tetragonal KPrTe4 (space group P4/nbm) was studied in r²SCAN, where its magnetic moment equals 0.35 μB/atom.